DFT results

At the transition-state theory on rev-vdW-DF2//r²SCAN+rVV10 level, the reaction OH* + PhSH → SPh* + H2O (PhSH = benzenethiol) on OH-terminated amorphous SiO$_{2}$ (4.1 OH nm⁻²) (1.45 nm² supercell, gas pressure 10 Pa) (remark: this method missed its lab check on sticking probabilities; one patch of a glass that a learned potential made; the slab has a lower form) shows a log₁₀ of the net reaction rate per surface site (s⁻¹) at 150 °C, side reactions ignored of -13.8, a log₁₀ of the net reaction rate per surface site (s⁻¹) at 250 °C, side reactions ignored of -11.6, a log₁₀ of the net reaction rate per surface site (s⁻¹) at 350 °C, side reactions ignored of -10.1 and a log₁₀ of the net reaction rate per surface site (s⁻¹) at 450 °C, side reactions ignored of -9.0.
At the transition-state theory on HSE06-D3(BJ)//r²SCAN+rVV10 level, the reaction C4H11O3Si* + H* → C4H10 + H2O3Si* at a full inhibitor layer of butyltrihydroxysilane (bound by Si(nBu)(OH)3 + NH2* → SiC4H11O3* + NH3; 3.4 per nm²) on amorphous Si$_{3}$N$_{4}$ with 4.3×10¹⁴ cm⁻² NH$_{2}$ and 4.3×10¹⁴ cm⁻² NH (1.16 nm² supercell) (remark: r2SCAN+rVV10 missed its lab check on layers' densities and losses; its edge-sharing tetrahedra may be unusually reactive; one patch of a glass that a learned potential made; the slab has a lower form) shows a log₁₀ of the net reaction rate per surface site (s⁻¹) at 150 °C, side reactions ignored of -23.9, a log₁₀ of the net reaction rate per surface site (s⁻¹) at 250 °C, side reactions ignored of -17.0, a log₁₀ of the net reaction rate per surface site (s⁻¹) at 350 °C, side reactions ignored of -12.3 and a log₁₀ of the net reaction rate per surface site (s⁻¹) at 450 °C, side reactions ignored of -8.9.